compound & symmetry & system & functional & surface energy σ [J/m²] \\
\hline
Ni$_3$Cu & P4/mmm, no. 123 & (110) facet, slab thickness = 5.2 Å & r²SCAN & 2.40 \\